Calculated properties

At the rev-vdW-DF2 level, the band of the symmetric W-N stretch of N bonded to two C and two W (mixed with the torsion of CH3 bonded to N; one mode per cell) at the reacting site after the step SiMe3(NMe2) → SiMe3* + NMe2* on W(110) with 0.5 ML O in threefold hollows, (2×1) (computational cell 1.1 nm² in area) (remark: such values missed their lab check in r2SCAN+rVV10; the product may have lower forms) shows a harmonic normal-mode frequency of 320 cm⁻¹.

At the r²SCAN-D4/SMD//B3LYP-D4 level, H2O2 oxidation of the Si–H bond in Si(OSiH3)2(SiH3)-H in water in the presence of HF (cluster model of native oxide on Si) (3 additional explicit water molecules, 1 M preassociated etchant, stepwise oxidation) (remark: this method missed its lab check; in ωB97M-V/SMD it lies below a neighboring minimum, so is no barrier from that side) shows a ΔG_TS1 referenced to the separate reactants (Si–O bond making and H transfer, T = 25 °C) of 56.6 kJ/mol.

According to PBEsol on rescaled r²SCAN geometries, Ar trapped at a vacancy of Ru in RuO2 (space group P42/mnm) (remark: not checked against measurements; run without spin, though r2SCAN would give the crystal moments; the small cell strains the interstitial, raising its energy) has a base-10 logarithm of the number of vacancies per host atom needed to bind half of the argon atoms at 100 °C of -65.1, a base-10 logarithm of the number of vacancies per host atom needed to bind half of the argon atoms at 400 °C of -36.1 and a base-10 logarithm of the number of vacancies per host atom needed to bind half of the argon atoms at 800 °C of -22.6.

According to r²SCAN, an In atom (bonded to 6 O; 2.31 Å from the defect) at an O vacancy (charge +2; the missing O was bonded to 3 In and 1 Zn; nearest metals In at 2.3 Å, In at 2.3 Å, Zn at 2.5 Å, In at 2.5 Å and Ga at 3.4 Å) in amorphous multicomponent oxide with In, Ga and Zn cations in a mole ratio of 3:2:1 (remark: not checked against measurements; a learned potential made the glass; includes a lasting rearrangement of the glass; without the cell's charged background, about 0.2 eV higher per unit of positive charge; with the core hole its sign may differ) has a ΔE_B(In 1s, initial state) with respect to the pristine-film In average of -0.24 eV and a ΔE_B(In 1s, initial state) with respect to the same site in the defect-free cell of -0.12 eV.

According to HSE06, an O vacancy with 2 H atoms added near the interface between amorphous SiO2 and β-Ga2O3(-201) (1.0 Å inside β-phase Ga2O3 from interface #1) (remark: one site in one model; the passivant doesn't stay bonded at the defect; its depth differs with its charge; not checked against measurements) has a binding energy (positive if bound) relative to 2 separate atoms of interstitial H 5.2 Å into the β-Ga2O3 (Fermi level at mid-gap of β-Ga2O3) of 0.36 eV.

At the r²SCAN ΔSCF on r²SCAN+rVV10 geometries level, a C atom (in C8H24N4Ta; bonded to 3 H and N; one of 8 alike) of reacted Ta(NMe2)5 (split into C8H24N4Ta (on Ge) and C2H6N (on Ge)) on bare Ge(100), with buckled dimers (p(2×2)) (coverage 0.78 per nm²) (remark: not checked against measurements; other products may be lower) shows a C 1s core-level shift referenced to C with 3 H neighbours and one N neighbour in Ta(NMe2)5 vapour of 0.41 eV, an initial-state part of the C 1s shift (relative to C bonded to 3 H and N in gaseous Ta(NMe2)5) of 1.51 eV and a final-state (screening) part of the C 1s shift (relative to C bonded to 3 H and N in gaseous Ta(NMe2)5) of -1.10 eV.

At the r²SCAN level, InSb (F-43m) with As on 3.12% of the Sb sites (4.5×10²⁰ cm⁻³) (periodic array of neutral dopants, at the undoped r2SCAN+rVV10 lattice, no spin-orbit coupling) (remark: not checked against measurements) shows a ratio of free-carrier concentration in the host bands to dopant concentration of 0.00.

According to harmonic transition-state theory on optB88-vdW//rev-vdW-DF2, SiH2I2* ⟶ SiH2I* + I* on a 6.1 nm⁻² I-precovered, Si-terminated NiSi2(111) surface (slab area 1.15 × 10⁻¹⁴ cm² per cell) (remark: the same calculation in rev-vdW-DF2 missed its lab check on clean surfaces' barriers) has a log10(k_1/s⁻¹), forward step, T = 200 °C of 3.2, a log10(k_1/s⁻¹), forward step, T = 300 °C of 4.8, a log10(k_1/s⁻¹), forward step, T = 400 °C of 5.9, a log10 of the backward rate constant in site⁻¹ s⁻¹ at 300 °C and unit coverages of 6.8 and a log10 of the probability of reaction per impinging gas molecule at 300 °C, provided the layer does not block it of -6.5.

At the r²SCAN level, an O atom (bonded to 1 In, 1 Ga and 1 Zn; 3.23 Å from the defect) at two interstitial H from a split H2 (charge 0; as one H on metal and a hydroxyl; the metals nearest to either H are Zn at 1.6 Å, Ga at 2.4 Å, Zn at 2.5 Å, Ga at 2.6 Å and Zn at 2.7 Å) in underdense amorphous InGaZnO4 of density 5.53 g/cm³ (remark: not checked against measurements; a learned potential made the glass; with the core hole its sign may differ) shows a ΔE_B(O 1s, initial state) with respect to the pristine-film O average of 0.01 eV and a ΔE_B(O 1s, initial state) with respect to the same site in the defect-free cell of 0.09 eV.

According to r²SCAN+rVV10, monolayer SnGeS2 in the SnS structure, Ge and S on top, Sn and S at the bottom (fixed-lattice homogeneous switching, at the TS) (remark: not checked against measurements) has a min. Sn-S bond length (Sn CN 5) of 2.53 Å, a longest Sn–S bond length (5-fold coordinated Sn) of 3.24 Å, a min. Ge-S bond length (Ge CN 5) of 2.33 Å and a longest Ge–S bond length (5-fold coordinated Ge) of 3.27 Å.

According to B3LYP-D4/C-PCM, the first transition state in the aqueous cleavage of the Si-O bond of Si(OH)3-OGe(OH)3 (a cluster model of SiGe's oxide) by H3PO4 with H3O⁺ (3 further explicit waters, etchant at 1 mol/L, its parts already together, associative path; at this point: Si-O forms) has an internuclear distance of the scissile Si–O bond to the leaving group of 1.646 Å, an imaginary frequency magnitude of 99 cm⁻¹, a length of the forming Si–O bond of 2.168 Å and an angle between the forming bond and the leaving-group bond of 83 degrees.

According to r²SCAN, B on Mg's site next to B on Mg's site in MgO (space group Fm-3m) (charge +2) (remark: such values missed their lab check, which had only other elements; the frozen core may make Mg's shifts 10 to 20% too large) has an average change in magnesium 2p binding energy from its perfect-crystal value for 2 atoms 2.5 Å from the defect center (initial-state approximation) of 0.95 eV, an average change in magnesium 2p binding energy from its perfect-crystal value for 2 atoms 2.6 Å from the defect center (initial-state approximation) of 0.84 eV, an average change in magnesium 2p binding energy from its perfect-crystal value for 2 atoms 3.5 Å from the defect center (initial-state approximation) of 0.79 eV and an average change in magnesium 2p binding energy from its perfect-crystal value for 2 atoms 4.1 Å from the defect center (initial-state approximation) of 0.95 eV.

At the HSE06 level, an In(Hf)-La(Hf) pair in monoclinic hafnia (charge -1, spin 1/2, about C1 symmetry, nucleus: Hf with 7 O at 2.05 to 2.21 Å, 2.18 Å from the atom with the most spin) (remark: this charge is never the stable one) shows a site spin magnetisation (Voronoi-cell integration) of -0.006 electrons, an atomic p spin population ρ_p (PAW sphere) of -0.001 electrons and an atomic d spin population ρ_d (PAW sphere) of -0.005 electrons.

According to r²SCAN with HSE06 band edges, the Bi(Se) defect in ordered ZnSe0.25S0.75 (space group P-43m, No. 215) (ordered alloy) (remark: spin-orbit coupling matters here, and is left out; the host's gap may be too narrow; this method missed its lab check) has a (+/2+) thermodynamic transition level above the valence band edge of 0.42 eV, a (+/2+) thermodynamic transition level below the conduction band edge of 2.61 eV, a (0/+) thermodynamic transition level above the valence band edge of 1.05 eV, a (0/+) thermodynamic transition level below the conduction band edge of 1.98 eV, a (-/0) thermodynamic transition level above the valence band edge of 1.58 eV and a (-/0) thermodynamic transition level below the conduction band edge of 1.45 eV.

At the PBEsol level, the band of the antisymmetric Ru-O stretch of O bonded to two Ru (one mode per cell) at the reacting site after the step RuO4 → RuO3* + O* on clean Ru(0001) (computational cell 1.0 nm² in area) (remark: such values missed their lab check in r2SCAN+rVV10; the product may have lower forms) shows a harmonic normal-mode frequency of 488 cm⁻¹.

At the r²SCAN level, an O atom (bonded to 3 In; 3.23 Å from the defect) at an O vacancy (charge 0; the missing O was bonded to 4 In; nearest metals In at 1.5 Å, In at 2.2 Å, In at 2.2 Å, In at 2.5 Å and In at 3.7 Å) in amorphous indium-gallium oxide (3:1 In:Ga) (remark: such values missed their lab check; a learned potential made the glass) shows a C_Q(¹⁷O) of 4.17 MHz and a quadrupolar asymmetry parameter η_Q of 0.20.

According to r²SCAN, aluminum arsenide (space group F-43m, No. 216) (stretched along [111] with all other stress components relaxed to a constant 2 GPa hydrostatic tension, stress and strain in excess of their hydrostatic values) has a ΔH at tensile strain ε = 15% of 171.4 meV/atom and a ΔH at tensile strain ε = 17.5% of 216.7 meV/atom.

According to transition-state theory on r²SCAN+rVV10, the reaction Ge-Se + H2O → Ge-OH + H-Se of one molecule with one Ge-Se bond in amorphous GeSe2 (at one 2.41 Å bond picked for a low transition state, with the attacked Ge bonded to 4 Se, and the leaving Se to 2 Ge at an angle of 108° to the bond) (remark: not checked against measurements; a learned potential made the glass; the highest of 2 saddles; no tunnelling or back reaction) has a log10(A/s⁻¹) at 25 °C (ZPE term included in A) of 11.8, a log10(k/s⁻¹) at 400 °C, with the molecule already next to the bond of 6.5, a lg r at 400 °C (reaction frequency r per bond in s⁻¹, gas uptake equilibrated at 1 bar) of 2.8, a log10(A/s⁻¹) at 400 °C (ZPE term included in A) of 11.6, a log10(k/s⁻¹) at 900 °C, with the molecule already next to the bond of 8.5 and a lg r at 900 °C (reaction frequency r per bond in s⁻¹, gas uptake equilibrated at 1 bar) of 3.8.

At the r²SCAN level, Ge at the coincidence interface of Ru(0001) with N-terminated TiN(111) (one solute atom per 1.01 nm², matched at 16:13 surface cells, rotated by 13.9°, TiN strained by 0.3% and 0.3%) (remark: not checked against measurements; an idealized interface, with no sites tried inside the TiN) shows a ΔE_seg^s, bulk Ru substitutional site → Ru fracture surface (negative if segregation is favored) of -1.64 eV.

According to r²SCAN, the Re(Al) defect in ordered In0.25Al0.75P (space group P-43m, No. 215) (ordered alloy) (remark: the spin is unsure) has a local magnetic moment on the Re atom in charge state -1, within its PAW sphere of 0.48 μB.

According to G0W0@ωB97X-D3(BJ)//ωB97X-D3(BJ), gaseous RuF3 (name: ruthenium trifluoride) (remark: not checked against measurements) has a binding energy of occupied level 1 counted down from the HOMO, degenerate levels counted once of 10.9 eV, a binding energy of occupied level 2 counted down from the HOMO, degenerate levels counted once of 11.7 eV, a binding energy of occupied level 3 counted down from the HOMO, degenerate levels counted once of 12.1 eV, a binding energy of occupied level 4 counted down from the HOMO, degenerate levels counted once of 12.3 eV, a binding energy of occupied level 5 counted down from the HOMO, degenerate levels counted once of 12.5 eV and a binding energy of occupied level 6 counted down from the HOMO, degenerate levels counted once of 13.8 eV.

According to HSE06, an Al(B)-N(B) pair in h-boron nitride (space group P6_3/mmc, No. 194) (at the measured lattice, charge +1, spin 1/2, about C1 symmetry, nucleus: N with 3 B at 1.42 to 1.45 Å, 2.89 Å from the atom with the most spin) has an a_iso(¹⁴N) of 1.20 MHz, a dipolar hyperfine coupling T of ¹⁴N (A∥ = A_iso + 2T) of 1.62 MHz, a C_Q(¹⁴N) of -0.22 MHz, an electric field gradient asymmetry parameter of 0.89, a site spin magnetisation (Voronoi-cell integration) of 0.029 electrons and a s-orbital spin population in the atom's PAW sphere of 0.001 electrons.

At the ωB97M-V//r²SCAN+rVV10 level, the etch reaction NiF2(s) + CH3OH(g) → NiF(OCH3)(g) + HF(g) of crystalline NiF2 (space group P42/mnm) (remark: only r2SCAN+rVV10 has a lab check's verdict) shows an overall reaction energy, normalised to the number of atoms removed of 3.67 eV.

At the r²SCAN on HSE06 geometries level, Au on Zr's site in monoclinic ZrO2 (space group P21/c) (charge -2, spin 1/2, about C1 symmetry, nucleus: Au with 4 O at 2.06 to 2.22 Å, part of the defect and with the most spin) (remark: transition-metal guests' couplings missed their lab check; the orbital term is left out, and may be large) shows a ¹⁹⁷Au Fermi contact term a_iso of -189 MHz and an axial hyperfine constant b of the ¹⁹⁷Au nucleus (where A∥ = a + 2b) of -23.7 MHz.

According to harmonic transition-state theory on rev-vdW-DF2, the reaction MoCp2Cl2* → MoCpCl2* + (Cp)* on Mo(110) precovered with 14.3 Zn per nm² (1.75 nm² cell) (remark: this method missed its lab check on clean surfaces' barriers; the path may rise further; only an estimate, as no saddle converged; may be too fast, as any rise to the separated fragments isn't counted) has a log10(k_1/s⁻¹), forward step, T = 200 °C of -2.5, a log10(k_1/s⁻¹), forward step, T = 300 °C of 0.3, a log10(k_1/s⁻¹), forward step, T = 400 °C of 2.3 and a log10 of the reactive uptake coefficient per gas-surface collision at T = 300 °C of -6.5.

According to r²SCAN on r²SCAN+rVV10 geometries, the reaction Si-OH + CH3OH → Si-OCH3 + H2O of one molecule with one Si-OH bond in amorphous SiO2 with one OH group per six Si atoms (Si36O75H6 model) (at one typical 1.61 Å bond of the attacked SiO4 unit, leaving O attached to 1 H and 1 Si, its other bond at 122° to this one) (remark: not checked against measurements; the glass is a bond-switching model) has an insertion energy of the intact molecule from the gas phase to a site beside the bond in the empty glass of 0.20 eV.

At the r²SCAN+rVV10//rev-vdW-DF2 level, the reaction AlH(CH3)2* → Al(CH3)2* + H* on Al-terminated RuAl(100) precovered with 6.5 CH3 per nm² (slab area 1.07 × 10⁻¹⁴ cm² per cell) (remark: the same calculation in rev-vdW-DF2 missed its lab check on clean surfaces' barriers; the layer rearranges into a higher form than its reference, and a lower one may exist; an adsorbed state may be short-lived; the barrier may be too high, as the path starts above the reactants' lowest state) shows a transition-state energy relative to the separately adsorbed products of 1.05 eV.

At the r²SCAN-D4//ωB97X-D3(BJ) level, the gas-phase ion-pair formation e⁻ + SbCl2(OtBu) → SbCl(OtBu)⁺ + Cl⁻ + e⁻ (remark: not checked against measurements) shows a thermochemical reaction threshold ΔE(0 K) of 7.28 eV.

At the harmonic transition-state theory on r²SCAN+rVV10//rev-vdW-DF2 level, SiHBr3(ads) → SiHBr2(ads) + Br(ads) on tetragonal MoSi2(110) (Mo/Si termination) (remark: the same calculation in rev-vdW-DF2 missed its lab check on barriers; it probably has a faster way to split; the saddle is mainly another motion than the bond's breaking; further bonds break past the saddle) shows a log10(k_1/s⁻¹), forward step, T = 200 °C of 9.9, a log10(k_1/s⁻¹), forward step, T = 300 °C of 10.5, a log10(k_1/s⁻¹), forward step, T = 400 °C of 10.9, a log10 of the backward rate constant in site⁻¹ s⁻¹ at 300 °C and unit coverages of 6.6 and a log10 of the reactive uptake coefficient per gas-surface collision at T = 300 °C of 0.0.

At the RPBE-D3(0) on r²SCAN+rVV10 geometries level, one Br atom on free-standing monolayer h-BN, four-atom hole around one B (that B and its three neighbours removed) (remark: r2SCAN+rVV10 missed the one such barrier measured; bonds of the sheet break open; partly strain, at r2SCAN+rVV10's lattice constant) shows a penetration barrier through the sheet from the landing site of 1.86 eV, a ΔE from the free atom to the saddle point for through-sheet diffusion of 0.48 eV, an energy at the through-sheet transition state with respect to half a Br2 molecule of 1.60 eV and a TS energy for passing through the layer relative to the pristine-layer adatom of 0.96 eV.

According to r²SCAN, dissolved Fe in hafnium (space group P6_3/mmc, No. 194) (remark: this method missed its lab check) has an equilibrium activation energy for diffusion by the interstitial mechanism, relative to its most stable site of 1.22 eV.

According to PBEsol + Kubo-Greenwood, randomly placed Rh atoms on Cu sites in copper dialuminide (space group I4/mcm, No. 140) (9% of Cu sites, equivalent to 2.9 per 100 total lattice sites, no thermal vibrations, isotropic average) has a residual electrical resistivity of 8.5 uOhm cm and a ratio of residual resistivity ρ_0 to defect content of 3.0 μΩ cm per % of sites.